LaAsF (Cmce); DFT (r2SCAN); density 5.93 g/cm³; ΔE vs. competing phases 202 meV/atom; cohesive energy Ec 5.18 eV/atom
MgZnO2 (P63/mmc); DFT (r2SCAN); density 4.19 g/cm³; ΔE vs. competing phases 266 meV/atom; cohesive energy Ec 4.25 eV/atom
Zr2Sn (P63/mmc); DFT (PBEsol); density 7.79 g/cm³; ΔE vs. competing phases 16 meV/atom; DOS at the Fermi level 0.32 per eV per atom
Li3MoO4 (Pc); r2SCAN+U; density 4.08 g/cm³; ΔE vs. competing phases 19 meV/atom
CsSmCdTe3 (Cmcm); r2SCAN+rVV10; density 5.69 g/cm³; ΔE vs. competing phases -23 meV/atom; vs observed: density = 5.689 g/cm³ (orthorhombic, calculated from X-ray cell)
La4Tl3 (R-3); DFT (r2SCAN); density 8.67 g/cm³; ΔE vs. competing phases 34 meV/atom; cohesive energy Ec 3.61 eV/atom; DOS at the Fermi level 0.91 per eV per atom
RuNbN (P4/nmm); DFT (r2SCAN); density 9.61 g/cm³; cohesive energy Ec 6.53 eV/atom; DOS at the Fermi level 0.601 per eV per atom
CaMg4PdAl (Cmcm); DFT (r2SCAN); density 2.99 g/cm³; cohesive energy Ec 2.64 eV/atom; DOS at the Fermi level 0.339 per eV per atom
Ti4NbN5 (R-3m); DFT (r2SCAN); density 6.05 g/cm³; ΔE vs. competing phases 42 meV/atom; cohesive energy Ec 6.69 eV/atom; DOS at the Fermi level 0.41 per eV per atom
NaCuO2 (Pnma); r2SCAN+U; density 4.37 g/cm³; ΔE vs. competing phases 9 meV/atom
Ra2HfSi2O8 (P4bm); DFT (r2SCAN); density 6.59 g/cm³; ΔE vs. competing phases 8 meV/atom; cohesive energy Ec 6.48 eV/atom
CsGa3Sb4 (C222); r2SCAN+rVV10; density 5.30 g/cm³; ΔE vs. competing phases 35 meV/atom; cohesive energy Ec 2.92 eV/atom
Ni3Pt3Rh4Ir2O18 (Pbam); r2SCAN+U; density 9.35 g/cm³; ΔE vs. competing phases 54 meV/atom; DOS at the Fermi level 0.43 per eV per atom
Sr2Te5Cl2 (Cmcm); r2SCAN+rVV10; density 5.30 g/cm³; ΔE vs. competing phases 87 meV/atom; cohesive energy Ec 3.43 eV/atom; DOS at the Fermi level 0.23 per eV per atom
Ca2Th3BAs3 (P63/mcm); DFT (r2SCAN); density 7.65 g/cm³; cohesive energy Ec 5.13 eV/atom; DOS at the Fermi level 0.776 per eV per atom
Mg3Ta2N5 (C2/m); DFT (r2SCAN); density 8.18 g/cm³; cohesive energy Ec 5.80 eV/atom; DOS at the Fermi level 0.137 per eV per atom
Ag3ZrTeI5 (Cm); r2SCAN+rVV10; density 5.67 g/cm³; ΔE vs. competing phases 78 meV/atom; cohesive energy Ec 3.06 eV/atom
ScAs (P63/mmc); HSEsol; density 4.06 g/cm³; ΔE vs. competing phases 258 meV/atom
In3O2 (R-3m); DFT (r2SCAN); density 6.94 g/cm³; cohesive energy Ec 3.77 eV/atom; DOS at the Fermi level 0.18 per eV per atom
Hg2In3 (R-3m); DFT (r2SCAN); density 9.55 g/cm³; ΔE vs. competing phases 0 meV/atom; cohesive energy Ec 1.64 eV/atom; DOS at the Fermi level 0.39 per eV per atom
TiNbC2 (R-3m); DFT (r2SCAN); density 6.39 g/cm³; ΔE vs. competing phases 7 meV/atom; cohesive energy Ec 7.42 eV/atom; DOS at the Fermi level 0.30 per eV per atom
LaZnPO (P4/nmm); r2SCAN+rVV10; density 5.84 g/cm³; ΔE vs. competing phases -114 meV/atom; cohesive energy Ec 5.18 eV/atom
HfTaN2 (R-3m); DFT (r2SCAN); density 14.53 g/cm³; ΔE vs. competing phases 197 meV/atom; cohesive energy Ec 7.42 eV/atom; DOS at the Fermi level 0.32 per eV per atom
FeSbO4 (Cmmm); r2SCAN+U; density 6.01 g/cm³; vs observed: FeSbO4 (rutile, P42/mnm): density = 6 g/cm³ (powder)